First-principles data

Calculations on CoPdNi4 (#65) with HSE06 hybrid DFT (remark: doubtful: the cell isn't fully relaxed) yield a calculated band gap of 0.0 eV.
With r2SCAN meta-GGA, we obtain for Mg4YPt5 (P4/mmm) a lattice constant a of 3.348 Å and a lattice constant c of 14.97 Å.